[DFT (r2SCAN)] Al₃B₂As₅ [Cm], neutral vacancy on the boron sublattice (V_B), 30-atom cell, from the pure elements: energy of formation = 1.9 eV
[DFT (r2SCAN)] Ti₂PtPdGe₂ [Pm], neutral palladium on the platinum site (Pd_Pt) (site 3 of 4), 48-atom cell, from the pure elements: energy of formation = 0.9 eV
[hybrid DFT (HSE06)] NbNi₂(101̄0) surface [P6₃/mmc], 12.3 Å film: electron work function = 4.1 eV
[DFT-PBEsol] ThCrS₃(001) surface [Pnma], 11.7 Å film (remark: not the ground state): electron work function = 4.2 eV
[MACE-MPA-0 (machine-learned potential)] ZrP2O7 [Pnnm], Si substituting for P, 1 in 8: ΔE_sub = -0.2 eV
[optB88-vdW] BaSrNiSbO₆ [F4̄3m]: ΔH_f = -2.1 eV/atom
[DFT (r2SCAN)] ordered In₀.₄Al₀.₆As₀.₄Sb₀.₆ [Cm], silicon atom occupying an arsenic lattice site (Si_As) (next to 1 Al and 3 In), 1 in 6 (remark: doubtful): ΔE_sub = 1.8 eV
[DFT (r2SCAN)] RbNa₂AcI₆ [R3], barium atom occupying an actinium lattice site (Ba_Ac), 1 in 4: total spin magnetic moment of the cell = 1 μB, maximum local spin moment = 0.180 μB
[r2SCAN+rVV10] Co2AgAl [P-6m2], (11-20) surface, 4.0 Å film: total magnetic moment per atom = 0.9 Bohr magnetons per atom
[DFT-PBEsol] V₁₂Ge₃As [Fm3̄]: ΔH_f = -0.4 eV/atom
[hybrid DFT (HSE06)] Cs₂OsCl₅Br [I4mm] (remark: doubtful: the cell's symmetry or starting geometry may have kept it from a lower structure): computed band-gap energy = 0.0 eV
[HSEsol] Cu₂CdSiS₂Te₂(110) surface [Fmm2], 14.4 Å film: electron affinity χ = 4.1 eV
[DFT (r2SCAN)] Ag₂Cu₂In(101̄1) surface [R3̄m], 7.5 Å film: mean nearest-neighbour distance = 2.593 angstrom, film thickness (nucleus to nucleus) = 6.451 angstrom, shortest interatomic distance = 2.393 angstrom
[DFT (r2SCAN)] KB₃S₅ [P1], aluminum atom occupying a boron lattice site (Al_B) (site 2 of 3), 1 in 12: a-axis length = 5.404 angstrom, lattice parameter b = 6.137 angstrom, lattice parameter c = 6.757 angstrom, mean dopant–neighbour distance over the 3 closest atoms = 2.225 angstrom, relative variation of the volume per atom = 3.132 %
[DFT-PBEsol] skutterudite rhodium triphosphide, sulfur atom occupying a phosphorus lattice site (S_P), 1 in 24: mean density of states in a window of roughly ±0.4 eV centred on E_F = 0.256 states/eV per atom
[DFT (r2SCAN)] ordered GeHf₀.₅Ti₀.₅O₃ [R3m], neutral vacancy on the germanium sublattice (V_Ge) (site 1 of 2), 40-atom cell, from the pure elements: energy of formation = 2.6 eV
[DFT-PBEsol] La2Pd2Sn, (100) film, about 12 Å thick (on the ordered crystal's own axes), with Lu for the outermost La: electron work function = 3.5 eV
[DFT (r2SCAN)] PbCo₂F₆ [P3̄1m], neutral vacancy on the fluorine sublattice (V_F), 27-atom cell, from the pure elements: energy of formation = 5.3 eV
[rVV10] Ti2SnS4Te2 [Cm]: mean density of states in a window of roughly ±0.4 eV centred on E_F = 0.344 states/eV per atom, Voigt–Reuss–Hill shear modulus = 16.59 GPa, Young's modulus E in the Hill approximation = 42.02 GPa, maximum phonon frequency at Γ (simulation cell) = 336.5 1/cm, ΔE_mix vs. C2/m Ti₃S₄Te₂ and C2/m Sn₃S₄Te₂ = 46.20 meV atom⁻¹, ν_VRH = 0.267
[optPBE-vdW] double perovskite LiLa₂SbO₆(010) surface, 11.5 Å film: computed lowest direct bandgap = 2.555 eV
[SevenNet-0+D3(BJ) (machine-learned potential)] AsTe [C2/m]: volume per atom = 26 Å3/atom
[DFT (r2SCAN)] Ba₂Sc₂O₅ [Ima2], neutral vacancy on the scandium sublattice (V_Sc) (4-fold site), 36-atom cell, from the pure elements: energy of formation = 12.0 eV
[HISS] Ta2NbIr [P42/mmc], Ag substituting for Ir, 1 in 8: mean density of states in a window of roughly ±0.4 eV centred on E_F = 0.477 states/eV per atom
[r2SCAN+SOC] Zr4Ru5Ga [P4/mmm]: mean density of states in a window of roughly ±0.4 eV centred on E_F = 0.271 states/eV per atom